formula  symmetry  system  method  remark  total magnetic moment per atom [Bohr magnetons per atom]
MgCe  No. 221  -  DFT (PBEsol)  doubtful  0.22
Co3Al  P-6m2  (11-20) surface, 5.1 Å film  WC  -  1.08
HfCo₆Zn₅  No. 65  (010) surface plane, 6.1 Å film  BEEF-vdW  -  0.30
Hf₂Ni₄ZnGa  -  (101̄0) thin film, about 10 Å thick, with Co for the outermost Ni  hybrid DFT (HSE06)  -  0.22
La₅Ir₂Zn₅  -  (100) thin film, about 12 Å thick (on the ordered crystal's own axes), with Sm for the outermost La  DFT (PBEsol)  -  0.53
Fe₃AlGe  No. 166  (101̄1) surface plane, 16.8 Å film  HISS  -  1.53
Mn₂FeGe  No. 216  (110) surface plane, 4.0 Å film  hybrid DFT (HSE06)  -  2.72
NpBr₃  No. 176  (0001) surface plane, 4.4 Å film  DFT (r2SCAN)  -  1.00
CoPt₂Cu  No. 139  -  v2-sregTM  -  0.60
UPd2Ge2  I4/mmm  (100) surface, 6.1 Å film  DFT (r2SCAN)  not the ground state  0.59
Mn₂Ru₂Rh₂SiGe  No. 115  -  AM05  -  1.00
TbAl₂Ge₂  No. 164  -  DFT (r2SCAN)  -  1.16
Mn₂Te₃  No. 193  -  DFT (r2SCAN)  -  1.41
MnRu₂As  No. 225  -  WC  -  0.99
Nb₃CoC₄  No. 221  -  DFT (PBEsol)  -  0.03
Hf₄Mn₃Ir  No. 47  -  DFT (LDA)  -  0.09